Computed values

Calculations on SOCl$_{2}$ adsorbate on a clean TiSi$_{2}$(001) substrate (C54 phase) (coverage 0.64 per nm², reacted: split into S (on Si and Ti), O (on Si and Ti) and 2 × Cl (on Ti), 1 S-O and 2 S-Cl bonds opened) with optB88-vdW (remark: not checked against measurements; the slab relaxes otherwise than in r2SCAN+rVV10; the thin slab distorts; the surface is metastable, as it has a lower form) yield a reactive adsorption energy from the gas (negative if exothermic) of -9.83 eV. Calculations on acetic acid adsorbed on dried amorphous SiO2, with strained, exposed Si and 1.4 free OH per nm² (coverage 0.69 per nm², reacted: split into C2H3O2 (on Si) and H (on O), 1 O-H bond opened) with rev-vdW-DF2//r²SCAN+rVV10 (remark: the same calculation in r2SCAN+rVV10 missed its lab check; one small patch, and a learned potential made the glass; the surface is metastable, as it has a lower form; other products may be lower) yield a reactive adsorption energy from the gas (negative if exothermic) of -2.08 eV. With vdW-DF2, we obtain for the NF$_{3}$ adsorption complex on clean Ru(0001) (coverage 0.99 per nm², reacted: split into N (on Ru) and 3 × F (on Ru), 3 F-N bonds opened) (remark: the same calculation in r2SCAN+rVV10 missed its lab check; other products may be lower) a reactive adsorption energy from the gas (negative if exothermic) of -7.25 eV. With vdW-DF2, we obtain for COS adsorbed on bare Rh(111) (coverage 1.01 per nm², reacted: split into CO (on Rh) and S (on Rh), 1 S-C bond opened) (remark: the same calculation in r2SCAN+rVV10 missed its lab check; other products may be lower) a reactive adsorption energy from the gas (negative if exothermic) of -2.77 eV. Calculations on ClF$_{3}$ on unpassivated TiN(100) (coverage 0.86 per nm², reacted: split into Cl (on Ti) and 3 × F (on Ti), 3 Cl-F bonds opened) with vdW-DF2 (remark: the same calculation in r2SCAN+rVV10 missed its lab check) yield a reactive adsorption energy from the gas (negative if exothermic) of -13.91 eV. With HSE06-D3//r²SCAN+rVV10, we obtain for acetylacetone (enol) adsorbed on hydroxylated bixbyite Y2O3(111), with 3.1 bridging OH per nm² (coverage 0.52 per nm², reacted: split into C5H7O2 (on Y) and H (on O), 1 O-H bond opened) (remark: not checked against measurements; other products may be lower) a reactive adsorption energy from the gas (negative if exothermic) of -2.63 eV. Calculations on HCl adsorbed on fluorinated hexagonal La2O3(0001), with 15.0 F per nm² (coverage 0.83 per nm², reacted: split into Cl (on La) and H (on F), 1 Cl-H bond opened) with rev-vdW-DF2//r²SCAN+rVV10 (remark: not checked against measurements; one of several forms of this termination; the surface is metastable, as it has a lower form; other products may be lower) yield a reactive adsorption energy from the gas (negative if exothermic) of -0.39 eV. Calculations on the H$_{2}$O$_{2}$ adsorption complex on clean Mo(110) (coverage 0.89 per nm², reacted: split into 2 × OH (on Mo), 1 O-O bond opened) with r²SCAN+rVV10 (remark: this method missed its lab check) yield a reactive adsorption energy from the gas (negative if exothermic) of -6.78 eV. Calculations on HBr adsorbed on bare wurtzite-phase ZnO(10-10) (coverage 0.75 per nm², reacted: split into Br (on Zn) and H (on O), 1 Br-H bond opened) with rev-vdW-DF2//r²SCAN+rVV10 (remark: not checked against measurements; other products may be lower) yield a reactive adsorption energy from the gas (negative if exothermic) of -2.20 eV. Calculations on adsorbed Si$_{2}$H$_{6}$ on a bare monoclinic HfO$_{2}$ (-111) surface (coverage 0.76 per nm², reacted: split into SiH3 (on O) and SiH3 (on Hf), 1 Si-Si bond opened) with r²SCAN+rVV10 (remark: not checked against measurements; other products may be lower) yield a reactive adsorption energy from the gas (negative if exothermic) of -1.45 eV. With r²SCAN+rVV10, we obtain for O$_{3}$ on defective single-layer MoS$_{2}$ (unsupported), with 1 in 16 S sites of the top S layer vacant (coverage 0.72 per nm², reacted: split into O (on Mo) and O2 (unbound), 1 O-O bond opened) (remark: not checked against measurements; other products may be lower) a reactive adsorption energy from the gas (negative if exothermic) of -6.31 eV. With r²SCAN+rVV10, we obtain for atomic F adsorbed on hydroxylated MgO(111), with 13.1 bridging OH per nm² (coverage 1.09 per nm², reacted: on 3 Mg, HO came loose from the slab, and in the surface 3 Mg-O bonds opened) (remark: not checked against measurements; other products may be lower) a reactive adsorption energy from the gas (negative if exothermic) of -2.39 eV. Calculations on HCOOH adsorbed on bare rutile-phase TiO$_{2}$(110) (coverage 0.87 per nm², reacted: split into CHO2 (on Ti) and H (on O), 1 O-H bond opened) with r²SCAN+rVV10 (remark: depends on the slab's thickness; other products may be lower) yield a reactive adsorption energy from the gas (negative if exothermic) of -2.24 eV. With HSE06-D3//r²SCAN+rVV10, we obtain for SiH$_{2}$Cl$_{2}$ on the bare (111) surface of bixbyite In$_{2}$O$_{3}$ (coverage 0.56 per nm², reacted: split into SiH2Cl (on O) and Cl (on In), 1 Si-Cl bond opened) (remark: not checked against measurements; other products may be lower) a reactive adsorption energy from the gas (negative if exothermic) of -3.18 eV. With ωB97M-V//r²SCAN+rVV10, we obtain for AlMe3 adsorbed on bare Si(111), with adatoms and rest atoms (2×2) (coverage 0.65 per nm², reacted: split into AlC2H6 (on Si) and CH3 (on Si), 1 Al-C bond opened) (remark: the same calculation in r2SCAN+rVV10 missed its lab check; counts from the monomer, though the vapour can be largely dimers; other products may be lower) a reactive adsorption energy from the gas (negative if exothermic) of -2.41 eV. With ωB97M-V//r²SCAN+rVV10, we obtain for HBr adsorbed on bare rutile-phase SnO$_{2}$(110) (coverage 0.78 per nm², reacted: split into Br (on Sn) and H (on O), 1 Br-H bond opened) (remark: not checked against measurements; depends on the slab's thickness) a reactive adsorption energy from the gas (negative if exothermic) of -2.68 eV. With rev-vdW-DF2//r²SCAN+rVV10, we obtain for SiCl4 adsorbed on bare β-Ga2O3(010) (coverage 0.73 per nm², reacted: split into SiCl2 (on O) and 2 × Cl (on Ga), 2 Si-Cl bonds opened) (remark: not checked against measurements; the surface is metastable, as it has a lower form; other products may be lower) a reactive adsorption energy from the gas (negative if exothermic) of -4.58 eV. With RPBE-D3//r²SCAN+rVV10, we obtain for SiMe2Cl2 adsorbed on bare α-Al2O3(0001) (coverage 0.73 per nm², reacted: split into SiC2H6Cl (on O) and Cl (on Al), 1 Si-Cl bond opened) (remark: not checked against measurements; other products may be lower) a reactive adsorption energy from the gas (negative if exothermic) of -1.93 eV. With r²SCAN+rVV10, we obtain for the SbI$_{3}$ adsorption complex on clean Cu(111) (coverage 1.14 per nm², reacted: split into Sb (on Cu) and 3 × I (on Cu), 3 I-Sb bonds opened) (remark: this method missed its lab check) a reactive adsorption energy from the gas (negative if exothermic) of -5.31 eV. Calculations on Zr(NMe2)4 adsorbed on amorphous InGaZnO4 with 6.9 OH per nm² (coverage 0.86 per nm², reacted: ZrC8H25N4 (with H from the surface, on Ga and O)) with r²SCAN+rVV10 (remark: not checked against measurements; one small patch, and a learned potential made the glass; the surface is metastable, as it has a lower form; other products may be lower) yield a reactive adsorption energy from the gas (negative if exothermic) of -3.76 eV. With r²SCAN+rVV10, we obtain for EtSH adsorbed on bare NiSi(010), in the setting Pnma, whose b is the shortest axis (coverage 0.89 per nm², reacted: split into C2H5S (on Si) and H (on Si), 1 S-H bond opened) (remark: not checked against measurements; the thin slab distorts; the surface is metastable, as it has a lower form; other products may be lower) a reactive adsorption energy from the gas (negative if exothermic) of -2.36 eV. With rev-vdW-DF2//r²SCAN+rVV10, we obtain for SiCl$_{4}$ on (2×2)-reconstructed InP(100) with one H per surface P dimer (coverage 0.72 per nm², reacted: split into SiCl3 (on P) and Cl (on In), 1 Si-Cl bond opened) (remark: not checked against measurements; other products may be lower) a reactive adsorption energy from the gas (negative if exothermic) of -0.69 eV. With RPBE-D3//r²SCAN+rVV10, we obtain for acetylacetone (enol) adsorbed on β-Si3N4(0001) with 6.0 NH2 and 6.0 NH per nm² (coverage 0.67 per nm², reacted: split into C5H7O2 (unbound) and H (on N), 1 O-H bond opened) (remark: not checked against measurements; other products may be lower) a reactive adsorption energy from the gas (negative if exothermic) of -0.62 eV. Calculations on adsorbed H$_{2}$S on a bare monoclinic ZrO$_{2}$ (-111) surface (coverage 0.75 per nm², reacted: split into SH (on Zr) and H (on O), 1 S-H bond opened) with HSE06-D3//r²SCAN+rVV10 (remark: not checked against measurements; other products may be lower) yield a reactive adsorption energy from the gas (negative if exothermic) of -1.64 eV.